Q: What does DD-r2SCANH with spin-orbit coupling give for rhombohedral KLaSe2 (R-3m)?
A: The Eg^dir − Eg (DD-r2SCANH) is 0.43 eV.

Q: What does DD-r2SCANH with spin-orbit coupling give for orthorhombic Be2Ga2O5 (C222_1)?
A: The Eg^dir − Eg (DD-r2SCANH) is 0.06 eV.

Task: estimate the DD-r2SCANH with spin-orbit coupling result for hexagonal N4WZn3 (P6_3mc).
Answer: Eg^dir − Eg (DD-r2SCANH) 0.10 eV

Task: estimate the DD-r2SCANH with spin-orbit coupling result for monoclinic CdO3SrZn (Cc).
Answer: Eg^dir − Eg (DD-r2SCANH) 0.00 eV

Task: estimate the DD-r2SCANH with spin-orbit coupling result for ThO2 (Pnma).
Answer: Eg^dir − Eg (DD-r2SCANH) 0.00 eV

Q: What does DD-r2SCANH with spin-orbit coupling give for rhombohedral GaO6SbSr2 (R-3)?
A: The Eg^dir − Eg (DD-r2SCANH) is 0.06 eV.

Task: estimate the DD-r2SCANH with spin-orbit coupling result for LiGa2SbO6 (Pmn21).
Answer: Eg^dir − Eg (DD-r2SCANH) 0.00 eV

Q: What does DD-r2SCANH with spin-orbit coupling give for orthorhombic RbS3YZn (Cmcm)?
A: The Eg^dir − Eg (DD-r2SCANH) is 0.11 eV.

Task: estimate the DD-r2SCANH with spin-orbit coupling result for monoclinic AuCuNa4Sb2 (C2/m).
Answer: Eg^dir − Eg (DD-r2SCANH) 0.21 eV

Task: estimate the DD-r2SCANH with spin-orbit coupling result for titanite-type AlCaO5Ta.
Answer: Eg^dir − Eg (DD-r2SCANH) 0.07 eV

Q: What does DD-r2SCANH give for α-lithium boronitride?
A: The Eg^dir − Eg (DD-r2SCANH) is 0.56 eV.

Task: estimate the DD-r2SCANH with spin-orbit coupling result for orthorhombic ClFHTl (Ima2).
Answer: Eg^dir − Eg (DD-r2SCANH) 0.00 eV

Task: estimate the DD-r2SCANH with spin-orbit coupling result for trigonal CaNb2O9Sr3 (P-3c1).
Answer: Eg^dir − Eg (DD-r2SCANH) 0.16 eV

Q: What does DD-r2SCANH with spin-orbit coupling give for SbCl3 (P63/m)?
A: The Eg^dir − Eg (DD-r2SCANH) is 0.37 eV.

Task: estimate the DD-r2SCANH with spin-orbit coupling result for tetragonal AlLiS4Sn (I-4).
Answer: Eg^dir − Eg (DD-r2SCANH) 0.05 eV

Task: estimate the DD-r2SCANH with spin-orbit coupling result for orthorhombic S2SeZn3 (Pmn2_1).
Answer: Eg^dir − Eg (DD-r2SCANH) 0.00 eV